Computed values

Sn2InY2(100) surface (space group P4/mbm, tetragonal), 7.7 Å film | r2SCAN+D3(BJ)-ATM | WF: 3.48 eV